Computed values

r²SCAN predicts that the (100) surface of IrSbTe in P213 has a specific surface energy of 1.05 J m-2. r²SCAN predicts that a (21-31) slab of ThFe4Co in P-6m2, No. 187 has a specific surface energy of 2.06 J m-2. r²SCAN predicts that a (110) slab of FeCo3Al2 in P4/mmm, No. 123 has a specific surface energy of 2.36 J m-2. r²SCAN gives a (112) slab of HfCuSi in Pnma, No. 62 a specific surface energy of 2.01 J m-2. r²SCAN predicts that a (01-13) slab of hexagonal perovskite Ba5Ta4O15 has a specific surface energy of 0.92 J m-2. r2SCAN+rVV10 predicts that a (112) slab of AgFe2AlTe4 in I-42m, No. 121 (remark: may be polar) has a specific surface energy of 0.45 J m-2. r²SCAN gives the (101) surface of LaPd2ZnAl in P4/nmm (remark: perhaps lowered by a distortion) a specific surface energy of 1.21 J m-2. r2SCAN+rVV10 predicts that a (102) slab of chalcopyrite CuGaS2 in I-42d, No. 122 has a specific surface energy of 0.77 J m-2. r2SCAN+rVV10 predicts that the (101) surface of Fe2AuGaTe4 in I-42m (remark: may be polar) has a specific surface energy of 0.52 J m-2. r²SCAN gives a (013) slab of Ba2HgS3 in Pnma, No. 62 a specific surface energy of 0.53 J m-2. r2SCAN+D4 predicts that the (50-1) surface of C3N3Cl3 in C2/c has a specific surface energy of 0.14 J m-2. r²SCAN gives a (101) slab of defect chalcopyrite MnGa2S4 (remark: may be polar) a specific surface energy of 0.62 J m-2.